First-principles data

Compound, Symmetry, Case, Functional, Electron effective mass [electron masses]
InGaO3, Cm, +3.6% biaxial strain in the (001) plane, GLLB-SC, 0.25
trigonal BAlAsN, P3m1, -, PBEsol, 0.25